First-principles data

Q: What does LDA on r2SCAN+rVV10 geometries give for a free-standing ZrO2 slab (parent phase: polar orthorhombic Pca21, orientation: (001), cation layers: 6) (polar axis along c, 1×2 supercell (53 Å²) with 2 OH⁻ adsorbed on the positive surface and 2 H⁺ on the negative surface, 1 Ca substituting for Zr and 1 oxygen vacancy, dopants in the outermost cation layer of the positive polar surface) (remark: the same calculation in r2SCAN+rVV10 missed its lab check; the doped film is only metastable; includes a rearrangement of a face with the dopants in the middle)?
A: The E(Ca at site) − E(Ca at mid-film), negative if favorable is -0.427 eV per Ca.

Q: What does HSE06-D3(BJ)//r2SCAN+rVV10 give for the reaction O-H* + O-SiH(NMe2)2* → (O)2SiH(NMe2)* + HNMe2 (later ligand exchange; following O-H* + SiH(NMe2)3 → O-SiH(NMe2)2* + HNMe2; the grafted Si is bonded to one O of the surface) on monoclinic HfO2(001) hydroxylated to 7.6 bridging OH/nm² (periodic cell with a 1.06 nm² cross section) (remark: r2SCAN+rVV10 missed its lab check on barriers; a higher saddle may lie on the way; a lower path may exist; the path ends above the lowest product, and the step's own rise may be far lower)?
A: The overall Ea (max. rise from any state to a later state, incl. desorption) is 0.99 eV.

Task: estimate the HSE06 on r2SCAN geometries result for Ni_i at the Ga core of the Lomer edge dislocation in cubic GaP [F-43m, cubic] (Burgers vector 1/2⟨110⟩, line along ⟨110⟩, glide plane (001), core structure: 5/7 ring, one defect per 15.4 Å of line) (remark: the same calculation in r2SCAN missed its lab check in Si; the crystal between the cell's cores is strongly sheared).
Answer: defect–dislocation interaction energy at defect charge q = 0, with attraction counted as positive 0.66 eV

Task: estimate the RPBE ΔSCF on r2SCAN+rVV10 geometries result for an N atom (bonded to 2 C and Si) of intact adsorbed SiH3(NEt2) on Ru(0001) with a quarter monolayer of atomic oxygen adsorbed at hcp hollows in a (2×2) arrangement (surface coverage 0.99 nm⁻²) (remark: its lab check passed, but had no case like this; at best metastable, as a reacted form is lower; the hole is probably overscreened in this small cell).
Answer: N 1s core-level binding energy relative to EF (calibrated against one experimental peak) 398.21 eV

Task: estimate the r2SCAN ΔSCF on HSE06 geometries result for an O atom (bonded to 2 Si at 1.61 to 1.70 Å with an angle of 160°; 1.7 Å from the defect's centre; at the Si/SiO2 interface at the channel's lower face) at a Si dangling bond (backed by two Si and one O) (charge -1; 0.1 Å into the Si from the Si/SiO2 interface at the channel's lower face) in a stack of Hf0.5Zr0.5O2/SiO2 on Si(001) (remark: atoms' shifts narrowly missed their lab check; one small model of the interface).
Answer: ΔBE (O 1s, same atom, with defect minus without) -1.03 eV

Task: estimate the DLPNO-CCSD(T)/CBS//B3LYP-D4 plus ωB97M-V/SMD solvation result for HF-mediated Si–O bond cleavage of Si(OH)F2-OH in water (associative attack at 1 molar etchant, with 3 more water molecules included explicitly) (remark: this method missed its lab check; the vibrations don't confirm a saddle).
Answer: ΔG(TS3, Si–O cleavage) vs. separated reactants at 25 °C 19.9 kJ/mol

Task: estimate the PBEsol on HSE06 geometries result for a Si dopant on an Al site paired with a Hf dopant on an Al site (Si_Al–Hf_Al) in alpha-Al2O3 (charge +1, spin 1/2, about C3 symmetry, nucleus: Si with 3 O at 1.68 Å, part of the defect and with the most spin) (remark: this charge is never the stable one).
Answer: Voronoi atomic spin population ρ 0.387 electrons

Q: What does r²SCAN give for cubic AlAs [F-43m, cubic] ([111] tensile test at a constant confining pressure of 4 GPa, other stresses relaxed, stress and strain measured from the hydrostatically compressed state)?
A: The enthalpy per atom at 1% tensile strain relative to zero strain is 1.0 meV atom⁻¹, the enthalpy per atom at 2.5% tensile strain relative to zero strain is 6.3 meV atom⁻¹, the enthalpy per atom at 5% tensile strain relative to zero strain is 24.9 meV atom⁻¹, the enthalpy per atom at 7.5% tensile strain relative to zero strain is 54.9 meV atom⁻¹, the enthalpy per atom at 10% tensile strain relative to zero strain is 95.4 meV atom⁻¹ and the enthalpy per atom at 12.5% tensile strain relative to zero strain is 144.8 meV atom⁻¹.